Computed values

The adsorbed product of the step O-H* + AlMe2(OiPr) → O-AlMe(OiPr)* + CH4 on hydroxylated hexagonal La2O3(0001), with 10.0 OH per nm² (coverage 0.83 per nm²) was studied in r2SCAN on r2SCAN+rVV10 geometries (remark: one of several forms of this termination; the surface is metastable, as it has a lower form; the product may have lower forms), where its change in vacuum level on adsorption (after minus before) equals 0.39 eV. Within HSE06-D3(BJ)//r2SCAN+rVV10 with a ωB97M-V cluster correction, the reaction O-H* + Ta(NMe2)5 → O-Ta(NMe2)4* + HNMe2 (first ligand exchange) on OH/H-terminated Si(100)-(2×1) (one of each per dimer, all OH on the same side of the dimer row) (in-plane supercell area of 1.18 nm²) (remark: r2SCAN+rVV10 missed its lab check on barriers) is found to have an Ea (from the adsorbed state) of 0.10 eV, a transition-state energy relative to the separated reactants of -0.96 eV, a reverse barrier height measured from the adsorbed product state of 1.55 eV and an overall barrier height including desorption, max(Ej − Ei) over all states i and later states j of 1.02 eV. Within rev-vdW-DF2, the reaction Rh(EtCp)(cod)* → Rh(EtCp)* + cod* on Rh(111) precovered with 5.7 NH per nm² (1.57 nm² cell, cod: 1,5-cyclooctadiene) (remark: this method missed its lab check on clean surfaces' barriers; the barrier may be too high, as the path starts above the reactants' lowest state; DFT didn't follow the whole path) is found to have a reaction barrier measured from the adsorbed reactant of 2.66 eV and an Ea,app (from the gas-phase reactant) of 1.66 eV. Interstitial O next to a vacancy of Nb in NbSi2 (P6222) was studied in r2SCAN + defect scattering theory (remark: not checked against measurements; another form has nearly the same energy), where its Δρ0,avg/c in the dilute limit equals 70.3 μΩ cm per at.%, its dilute-limit defect resistivity per at.% for current along a equals 88.6 μΩ cm per at.% and its Δρ0,c per at.% in the dilute limit equals 33.7 μΩ cm per at.%. An O atom (bonded to 4 In; 3.48 Å from the defect) at an O vacancy holding two H (charge +2; as one H on metal and a hydroxyl; the missing O was bonded to 2 In and 2 Zn; nearest metals In at 2.1 Å, Zn at 2.1 Å, Zn at 2.4 Å, In at 2.8 Å and Zn at 3.0 Å) in amorphous In-Zn mixed oxide with a molar In-to-Zn ratio of 1:2 was studied in r2SCAN meta-GGA (remark: such values missed their lab check; a learned potential made the glass), where its ¹⁷O quadrupole coupling constant (C_Q) equals 1.98 MHz and its EFG asymmetry parameter η equals 0.81. Within r2SCAN meta-GGA, W in an interstitial position in sapphire (aluminum(III) oxide) (M_tot = 2 μ_B at q = +2, M_tot = 1 μ_B at q = +1) (remark: such barriers missed their lab check, and real ones can be far lower) is found to have a non-radiative electron-capture barrier by Marcus theory, starting from charge state +2 of 0.41 eV. rock-salt GaN co-doped with 12.5 at.% Li and 12.5 at.% P (cation basis) (zero external stress, random alloy modelled by one Ga₃₆Li₆P₆N₄₈ SQS) was studied in HSE06 on r2SCAN+rVV10 geometries (remark: this method missed its lab check), where its calculated energy gap (counting any defect levels) equals 2.24 eV. Within r2SCAN+rVV10, a substrate-free HfO₂ film with a thickness of 8 cation layers, cut parallel to the (110) plane of the polar Pca21 crystal (polar direction c, surface excess of 1 O per 36 Å² on each side, as peroxo species) (remark: not checked against measurements) is found to have an expansion (+) or contraction (−) of the 1–2 cation layer spacing relative to bulk (numbering starts at the outermost layer, both faces averaged) of -8.6 %, an expansion (+) or contraction (−) of the 2–3 cation layer spacing relative to bulk (numbering starts at the outermost layer, both faces averaged) of 3.2 %, an expansion (+) or contraction (−) of the 3–4 cation layer spacing relative to bulk (numbering starts at the outermost layer, both faces averaged) of -1.4 % and an expansion (+) or contraction (−) of the 4–5 cation layer spacing relative to bulk (numbering starts at the outermost layer, both faces averaged) of 0.6 %. Within HSE06 on r2SCAN geometries, substitutionally Ta-doped Zn₂SnO₄ (P₄₁₂₂) (25% of Sn sites, 3.1×10²¹ cm⁻³) (periodic dopants in the neutral charge state, lattice vectors of the r2SCAN-relaxed undoped host, spin-orbit effects omitted) (remark: not checked against measurements) is found to have a dopant-induced energy shift of the lowest-lying state split from the valence-band edge of -0.335 eV, a spectral weight carried by the lowest component of the split valence band maximum of 21 %, a change in energy with doping of the next-to-lowest level arising from valence band edge splitting of -0.118 eV, a VBM spectral weight (second split component from the bottom) of 53 %, a doping-induced shift of the third-lowest split valence band edge level of 0.090 eV and a spectral weight of level 3 (third-lowest in energy) of the split valence band edge of 20 %. Within LAK on r2SCAN geometries, a Ga atom (bonded to 4 O; 3.48 Å from the defect) at an O vacancy holding one H (charge +1; as H on metal; the missing O was bonded to 2 Ga and 1 Zn; nearest metals Ga at 1.7 Å, Zn at 3.0 Å, Ga at 3.0 Å, Ga at 3.2 Å and Ga at 3.5 Å) in amorphous Ga-Zn mixed oxide with a molar Ga-to-Zn ratio of 2:1 (remark: such values missed their lab check; a learned potential made the glass; includes a lasting rearrangement of the glass) is found to have a ⁷¹Ga C_Q of 17.3 MHz. Mn diffusion via vacancies in tantalum(III) nitride (TaN) (P6̄m2, No. 187) (substituting for N, as a complex with a vacant N site) was studied in PBEsol on r2SCAN geometries (remark: the same calculation in r2SCAN missed its lab check), where its activation energy of diffusion at a fixed vacancy concentration equals 2.90 eV. Within CCSD(T)//ωB97X-D3(BJ), the gas-phase dissociative ionization e⁻ + SiF2(OtBu) → SiF2 + OtBu⁺ (rearranged) + 2 e⁻ (remark: not checked against measurements) is found to have a thermodynamic energy threshold E_thr at 0 K of 8.91 eV. Within HSE06 hybrid DFT, vanadium (V, which isn't a vacancy) on Si's site next to interstitial H in 4H-SiC (P63mc) (4H polytype, charge 0, spin 1, on the quasi-cubic site of Si, about Cs symmetry, nucleus: V with 1 H at 1.74 Å and 5 C at 1.97 to 2.54 Å, part of the defect and with the most spin) (remark: transition-metal guests' couplings missed their lab check; the orbital term is left out, and may be large) is found to have a ⁵¹V principal hyperfine parameter Aii closest to zero of -17.8 MHz, an intermediate-magnitude principal value of the ⁵¹V hyperfine tensor of -142 MHz, a largest-magnitude principal value of the ⁵¹V hyperfine tensor of -145 MHz and a core-polarization contribution to the isotropic ⁵¹V hyperfine coupling constant of -225 MHz. Within harmonic transition-state theory on rev-vdW-DF2, the reaction Al(C2H5)3* → Al(C2H5)2* + C2H5* on Al/Sc-terminated Al3Sc(111) precovered with 2.5 (MeCp) per nm² (in-plane cell area 2.03 nm²) (remark: this method missed its lab check on clean surfaces' barriers; the surface itself rearranges; the layer rearranges into a higher form than its reference, and a lower one may exist; may include a further rebuilding of the surface; may be too fast, as any rise to the separated fragments isn't counted) is found to have a log10 k_fwd (s⁻¹) at 200 °C of -0.9, a log10 k_fwd (s⁻¹) at 300 °C of 1.1 and a log10 k_fwd (s⁻¹) at 400 °C of 2.5. interfacial Ti at coincident Cu(111)/Mo(110) (one impurity atom per 1.11 nm², near-coincidence match of 10:8 surface cells, in-plane rotation 5.3°, misfit accommodated by straining the molybdenum 0.3% and -1.7%) was studied in r2SCAN meta-GGA (remark: not checked against measurements; an idealized interface, with no sites tried inside the Mo), where its min E_seg vs. substitutional solute in bulk Cu (E_seg < 0: segregation favored) equals -0.56 eV. Within r2SCAN meta-GGA, the nearest metal to an H on metal at an O vacancy holding one H (charge +1) in amorphous indium gallium zinc oxide with an atomic ratio of In:Ga:Zn = 1:1:2 (remark: such values missed their lab check; a learned potential made the glass; some sites include a lasting rearrangement of the glass) is found to have a magnitude of the ⁶⁷Zn quadrupole coupling constant C_Q, averaged over 12 sites where the metal is Zn of 23.0 MHz, a smallest magnitude of C_Q = e²qQ/h for ⁶⁷Zn among 12 sites where the species is Zn of 12.8 MHz, a maximum magnitude of the ⁶⁷Zn quadrupolar coupling constant C_Q over 12 sites where that atom is Zn of 40.1 MHz, a ⁶⁷Zn C_Q magnitude std. dev. (1σ, 12 Zn sites) of 7.2 MHz, a mean absolute ⁷¹Ga quadrupolar coupling constant C_Q over 9 sites where that atom is Ga of 12.7 MHz and a lowest gallium-71 quadrupolar coupling magnitude C_Q across 9 sites where the atom is gallium of 6.4 MHz. Within r2SCAN meta-GGA, an O atom (bonded to 3 In and 1 Zn; 2.88 Å from the defect) at an O vacancy (charge +2; the missing O was bonded to 2 In and 2 Zn; nearest metals Zn at 2.4 Å, In at 2.6 Å, Zn at 2.6 Å, In at 2.7 Å and In at 3.3 Å) in amorphous indium gallium zinc oxide with an atomic ratio of In:Ga:Zn = 5:1:3 (remark: such values missed their lab check; a learned potential made the glass; includes a lasting rearrangement of the glass) is found to have a ¹⁷O quadrupole coupling constant (C_Q) of -2.27 MHz and an EFG asymmetry parameter η of 0.68. Within r2SCAN on HSE06 geometries, La on Zr's site next to N on O's site in monoclinic ZrO2 (P21/c) (charge +3, spin 1/2, on the O site with 3 Zr at a mean 2.09 Å, about C1 symmetry, nucleus: N with 2 O at 1.34 to 1.36 Å, 2 Zr at 2.54 to 2.58 Å and 1 La at 3.00 Å, part of the defect and with the most spin) (remark: in a test radical the isotropic part was over 25% off the all-electron value) is found to have an isotropic ¹⁴N hfcc of 58.8 MHz and a ¹⁴N anisotropic hyperfine constant b (A∥ = a + 2b) of 40.8 MHz. Within HSE06 on r2SCAN+rVV10 geometries, GaN (wurtzite), Ca content 8.33% and Hf content 8.33% of cation sites ((0001) film, 0% biaxial strain, Ga₄₀Ca₄Hf₄N₄₈ SQS cell, homogeneous polarization switching via the h-BN-like structure) (remark: not checked against measurements) is found to have a polarization reversal barrier of 446.7 meV per formula unit. Within r2SCAN+rVV10, rock-salt AlN co-doped with 16.7 at.% In and 16.7 at.% Gd (cation basis) (zero external stress, random alloy modelled by one Al₃₂In₈Gd₈N₄₈ SQS) (remark: this method missed its lab check) is found to have a ΔE vs. wurtzite (B4) of 412.9 meV per formula unit. the Al₃Ti(110) surface reaction TiBr₄* → TiBr₃* + Br* (Al-terminated slab, 17.1 at./nm² of preadsorbed Al) (in-plane cell area 1.4 nm²) was studied in RPBE//rev-vdW-DF2 (remark: DFT didn't follow the whole path; it binds differently on the clean surface; the clean surface's value is doubtful), where its ΔETS relative to the clean surface (gas-phase reference for both) equals 1.10 eV. the reaction cyclo[C(CH)CCHCHCH]* → cyclo[CCCHCHCH]* + CH* on Si-terminated ZrSi2(021) (axes c < a < b) was studied in r2SCAN+rVV10//rev-vdW-DF2 (remark: not checked against measurements), where its reaction energy with each species adsorbed separately equals 0.04 eV. Within HSE06 on r2SCAN+rVV10 geometries, a bilayer of WSiGeN4 (N-Ge-N-W-N-Si-N from the bottom) on WSi2N4 in AbBcBbA BcCaCcB stacking (sites lettered from the bottom, anions in capitals, strained to a common lattice) (remark: not checked against measurements) is found to have an Ev(Γ) vs. top-surface vacuum level of -4.763 eV, a share of the VBM partial charge density in layer 1 from the bottom of 99 %, a share of the VBM partial charge density in layer 2 from the bottom of 1 %, a conduction band edge at K with respect to the vacuum level above the slab of -2.977 eV, a layer-projected weight of the conduction band minimum (CBM) on layer 1 from the bottom of 0.00 % and a layer-projected weight of the conduction band minimum (CBM) on layer 2 from the bottom of 100 %. cation-codoped polar orthorhombic ZrO₂ containing La (12.5% of cation sites) and W (6.25% of cation sites) (stress-free, single Zr₂₆La₄W₂O₆₄ special quasirandom structure, collective polarization reversal through the nonpolar tetragonal intermediate) was studied in HSE06 on r2SCAN+rVV10 geometries (remark: the tetragonal structure is distorted), where its calculated energy gap (at the transition state) equals 3.97 eV. The etch step Br2(g) → Br (on 1 O) + Br (on 3 Y) (Br2 breaking its Br-Br bond) on bare bixbyite Y₂O₃(111) slab (simulation cell of 1.94 nm²) was studied in r2SCAN+rVV10 (remark: charges from the smooth valence density), where its sum of the Bader charges of the atoms from the gas phase (products adsorbed) equals -0.59 e. A Zn atom (bonded to 4 O; 1.94 Å from the defect) at an O vacancy (charge +2; the missing O was bonded to 1 In and 2 Zn; nearest metals Zn at 1.9 Å, Zn at 2.2 Å, Zn at 2.6 Å, In at 3.0 Å and In at 3.4 Å) in amorphous indium gallium zinc oxide with an atomic ratio of In:Ga:Zn = 1:1:4 was studied in LAK on r2SCAN geometries (remark: such values missed their lab check; a learned potential made the glass), where its ⁶⁷Zn quadrupole coupling constant (C_Q) equals 45.3 MHz. the reaction NiCp(NO)(g) + 11 O3(g) → Ni(s) + 5 CO2(g) + 3/2 H2(g) + NO(g) + 11 O2(g) + H2O(g) was studied in RPBE//rev-vdW-DF2 (remark: this method missed its lab check, putting depositions too far uphill), where its E_elec(products) − E_elec(reactants) equals -37.66 eV, its Gibbs free energy of reaction at 200 °C and 1 bar partial pressure of each gas equals -42.76 eV, its Gibbs free energy of reaction at 300 °C and 1 bar partial pressure of each gas equals -43.81 eV and its Gibbs free energy of reaction at 400 °C and 1 bar partial pressure of each gas equals -44.84 eV. The band of the C-C stretch of CH bonded to two C and Hf (mixed with the bend of CH bonded to two C and Hf; the higher in wavenumber of 2 such; 4 modes per cell) at the reacting site after the step O-Hf(C5H5)2Cl* + H2O → O-Hf(C5H5)2(OH)* + HCl (earlier: HfCp2Cl2 binds at O-H and loses Cl as HCl) on α-cristobalite SiO₂(101) surface with 4.9 single silanol groups per nm² (in-plane cell area of 1.6 nm²) was studied in GGA-PBEsol (remark: not checked against measurements; another conformer than in r2SCAN+rVV10; the product may have lower forms), where its IR band intensity per simulation cell (electric field along the surface normal) equals 1.0 km/mol. Within r2SCAN ΔSCF on r2SCAN+rVV10 geometries, an O atom (bonded to H and C, and to Ti of the surface; donating an H bond to O) of intact adsorbed acetylacetone (enol) on TiO₂(101) (anatase, clean surface) (at a coverage of 0.86/nm²) is found to have an O 1s binding energy (referenced to the vacuum level of the adsorbate-free surface, calibrated to one measured line) of 539.29 eV, an oxygen 1s core-electron binding energy shift (ΔCEBE) from the same level in the substrate of 3.71 eV, an initial-state term of ΔEB(O 1s) relative to the substrate line of 1.95 eV and a screening component of the substrate-referenced oxygen 1s binding-energy shift of 1.76 eV. Within rev-vdW-DF2, SnS2 (P-3m1) (1T polytype, in shear on (0001) along [2-1-10], other stresses relaxed) (remark: not checked against measurements; the indices depend on the axes' setting, which may be turned 180° about c from the usual one) is found to have a γ_eng at τ_peak of 8.8 %. rock-salt AlN co-doped with 12.5 at.% Li and 25 at.% Hf (cation basis) (zero external stress, random alloy modelled by one Al₃₀Hf₁₂Li₆N₄₈ SQS) was studied in r2SCAN+rVV10, where its effective coordination number around N equals 5.5 and its d_mean(N), bond length equals 2.086 angstrom. B in an interstitial position in 3C-gallium monophosphide (1E20 defects/cc, defect charge +1, free-carrier scattering off) was studied in PBEsol (partly with r2SCAN force constants) + T-matrix and Boltzmann transport (remark: the same calculation in r2SCAN missed its lab check on dopants that give free carriers; the defect's scattering is probably a little low; from a small supercell, whose images affect the defect strongly), where its average phonon-defect scattering rate at 0.5 THz due to force-constant changes only equals 0.15 ns⁻¹, its average phonon-defect scattering rate at 1 THz due to force-constant changes only equals 5.8 ns⁻¹, its average phonon-defect scattering rate at 1.5 THz due to force-constant changes only equals 130 ns⁻¹, its average phonon-defect scattering rate at 2 THz due to force-constant changes only equals 74 ns⁻¹ and its average phonon-defect scattering rate at 3 THz due to force-constant changes only equals 65 ns⁻¹.